{"formula": "clean (111) surface of iridium", "case": "surface Ir atom (bonded to H and 9 Ir; level with the adsorbate-free surface's top heavy atom; one of 2 alike) beside reacted SiH2(NEt2)2 (split into C8H20N2Si (on Ir) and 2 × H (on Ir)), adsorption density 0.63 nm⁻²", "xc": "RPBE ΔSCF on r²SCAN+rVV10 geometries", "remark": "its lab check passed, but had no case like this; other products may be lower", "Ir 4f7/2 binding energy (referenced to the Fermi level, calibrated to one measured line) [eV]": 60.33, "iridium 4f7/2 core-electron binding energy shift (ΔCEBE) from the same level in the substrate [eV]": -0.48}